CaIrIn6 (P4/mmm) / DFT-r2SCAN / ρλ along the worst axis: 18.8 ×10⁻¹⁶ Ω m²